Calculated properties

compound & space group & system & functional & remark & electron affinity [eV] \\
\hline
S2 Se2 Sn1 Zr1 & C2/m & nanosheet, 2-layer stack & r2SCAN+rVV10 & - & 6.2 \\
SrCaMgAsSb & Cmc21 & (110) surface, 8.7 Å film & LDA & - & 1.9 \\
half-Heusler ZrIrAs & - & (110) surface plane, thickness t = 12.9 Å & HSE12s & - & 3.7 \\
Pb3 Se1 Te2 & P4/nmm & (100) surface plane, thickness t = 11.3 Å & HSE & - & 3.9 \\
Cr1 Cs2 F6 & - & (110)-oriented slab, ~13 Å thick, outermost F replaced by H & GGA-PBEsol & doubtful: the smearing may have much effect on the result & 5.0 \\
Cd3 Se3 Te1 Zn1 & Cm & (010) surface plane, thickness t = 10.7 Å & r²SCAN & - & 4.0 \\
SrAuP & Cmc21 & (100) surface, 12.0 Å film & PBEsol+D3(BJ) & - & 3.8 \\
Al1 La1 O6 W1 & P312 & (112̄0) surface plane, thickness t = 5.1 Å & HISS+SOC & - & 3.8 \\
BiAlO3 & Pcca & (001) surface, 9.8 Å film & r2SCAN+D4 & - & 3.3 \\
I1 La1 Pt1 & P3̄m1 & nanosheet, 1 monolayer & mBEEF & - & 4.2 \\
Ba2 Sn1 Zn1 & P2₁/m & (010) surface plane, thickness t = 12.0 Å & r²SCAN & - & 2.5 \\
MgCu2Se2 & R-3m & (10-11) surface, 10.0 Å film & HSE & - & 4.1 \\